First-principles data

[DFT (r2SCAN)] Zn2Pd8Sb (110) (space group C2/m), d_slab = 11.6 Å: surface energy = 1.54 J/m²
[hybrid DFT (HSE06)] hexagonal Ta2N (11-20) (space group P-31m), d_slab = 10.5 Å (remark: doubtful: it includes the strain energy of another functional's geometry): surface energy = 3.55 J/m²
[MS1] AuMgSr (001) (space group Pnma), d_slab = 8.9 Å (remark: doubtful: it includes the strain energy of another functional's geometry): surface energy = 0.67 J/m²
[hybrid DFT (HSE06)] Ni2Pt6Nb (001) (space group C2/m), d_slab = 11.5 Å (remark: doubtful: it includes the strain energy of another functional's geometry): surface energy = 1.99 J/m²
[PET-OMat-S (machine-learned potential)] MgSc5Se6 (space group C2/m), (010) surface, 11.5 Å film: surface energy = 0.72 J/m²
[PET-OMAD-S (machine-learned potential)] In2AsSb (space group I-42d), (110) surface, 8.9 Å film: surface energy = 0.46 J/m²
[DFT-PBEsol] HfZr2Rh2NiAl3 (space group Amm2), (010) surface, 18.2 Å film: surface energy = 2.24 J/m²
[HISS] Ga4Zn3Mg2 (110) (space group Fmmm), d_slab = 6.6 Å (remark: doubtful: it includes the strain energy of another functional's geometry): surface energy = 0.74 J/m²